When gaseous IF3⁻ (doublet, anion of: iodine trifluoride) is calculated with ωB97X-D3(BJ), the shortest center-to-ligand I-F distance is 2.038 angstrom, the center-to-ligand d_max(I–F) is 2.263 angstrom, the θ_min(F–I–F) is 91 degrees and the max. bond angle F-I-F is 176 degrees.

When an O atom (neighbours In at 2.03 Å (which has 4 O), In at 2.11 Å (6 O), In at 2.11 Å (6 O)) in In-Ga-Zn oxide (amorphous, 3:1:1 metal atomic ratio) (defect-free, quenched sample 3, 1 eV broadening, energy scale calibrated to ZnO's measured peak) is calculated with r2SCAN with half a core hole (remark: not checked against measurements; a learned potential made the glass), the O K-edge σ_abs at peak 1 of 4 is 1.04 Mb, the peak absorption cross section at the oxygen K edge (2nd peak out of 4) is 0.67 Mb, the absolute height of the 3rd of 4 oxygen K-edge absorption peaks is 1.01 Mb and the photoabsorption cross-section σ at O K-edge peak 4 of 4 is 0.40 Mb.